DFT results

Task: estimate the DD-PBE0 on HSE06 geometries result for iron in an interstitial position (Fe(i)) in ZB gallium monoarsenide (charge +1, spin 3/2, about C3v symmetry, nucleus: As with 4 Ga at 2.47 to 2.49 Å and 1 Fe at 2.88 Å, 2.88 Å from the atom with the most spin, mean of 3 alike) (remark: the isotropic part lacks core polarization).
Answer: isotropic ⁷⁵As hyperfine coupling a 26.1 MHz and axial ⁷⁵As hyperfine coupling b (A∥ = a + 2b) -1.77 MHz